DFT (PBE) run on FeB-type LaSi, In(Si) defect, with 25% indium finished: density of states within about 0.4 eV of the Fermi level = 0.875 states/eV per atom